Computed values

Task: estimate the DD-RSH-CAM result for CaHfSiO5 [C2/c].
Answer: calculated band gap Eg 8.60 eV

Q: What does LAK give for Au2BrCs3 [Immm, orthorhombic] (at 1 GPa)?
A: The calculated band gap Eg is 2.81 eV.